First-principles data

Sc5Bi4Te (I4/m) | PBEsol (remark: without LO-TO splitting) | highest zone-center phonon: 204 cm⁻¹
Pd₃AuSn₆ (#166) | PET-OMAD-S (machine-learned potential) (remark: without LO-TO splitting) | highest zone-center phonon: 177 cm⁻¹